[PBEsol] Ca2AlGa3B4O14 (space group R3): effective mass of electrons = 0.61 mₑ
[BLYP] tetragonal ordered PbS0.2Se0.6Te0.2 (space group No. 107): effective mass of electrons = 0.60 mₑ
[r2SCAN] monoclinic ordered Cd0.2Hg0.4Zn0.4Te (space group No. 5): effective mass of electrons = 0.05 mₑ
[HSE06+D3(BJ)] InSbTe3 (space group Pnma), sheet, 4 layers: effective mass of electrons = 0.29 mₑ
[HISS] Sr2ZnPAs (space group P21/m) (remark: doubtful): effective mass of electrons = 0.18 mₑ
[PBEsol] Cu2ZrSTe2 (space group C2/m) (remark: doubtful: the gap is so narrow that the bands may be inverted): effective mass of electrons = 1.38 mₑ
[LDA] monoclinic ordered Mg0.2Cd0.8Se0.2Te0.8 (space group No. 8): effective mass of electrons = 0.07 mₑ
[SCAN+rVV10] monoclinic La6AgAuO12 (space group No. 12): effective mass of electrons = 1.82 mₑ
[PBEsol] trigonal Mg2CdHf3N6 (space group No. 157): effective mass of electrons = 0.74 mₑ
[N12] rhombohedral Na2TiTeO6 (space group No. 148): effective mass of electrons = 0.60 mₑ
[HSE06+D3(BJ)] rhombohedral yttrium bromide (space group No. 148) (remark: doubtful): effective mass of electrons = 1.57 mₑ
[PBEsol] orthorhombic ordered Mg0.5Hg0.5S (space group No. 31): effective mass of electrons = 0.15 mₑ
[optB86b-vdW] tetragonal hafnium germanate (space group No. 141): effective mass of electrons = 0.46 mₑ
[LDA] tetragonal Cu2ZnBr4 (space group No. 121): effective mass of electrons = 0.24 mₑ
[HSE06] LiCd2GaTe4 (space group I-42m): effective mass of electrons = 0.15 mₑ
[HSE06] Ag2WSe4 (space group I-42m) (remark: doubtful): effective mass of electrons = 1.14 mₑ
[HSE06] MgPb2S2Se (space group P-3m1): effective mass of electrons = 0.27 mₑ
[r2SCAN] triclinic MgZn5Ge3O12 (space group No. 1): effective mass of electrons = 0.32 mₑ
[LDA] monoclinic ordered In0.5Al0.5Se (space group No. 9): effective mass of electrons = 0.26 mₑ
[PBEsol] BaSr2TaN3 (space group Amm2): effective mass of electrons = 0.71 mₑ
[WC] orthorhombic strontium zinc oxide (space group No. 63): effective mass of electrons = 0.30 mₑ
[LDA] trigonal ZrSn2S6 (space group No. 162), freestanding sheet, 1 monolayer: effective mass of electrons = 0.34 mₑ
[r2SCAN] Cs2PtF4BrCl (space group I4mm): effective mass of electrons = 0.61 mₑ
[r2SCAN] orthorhombic Sr2Sc2CuAgTe6 (space group No. 38): effective mass of electrons = 0.65 mₑ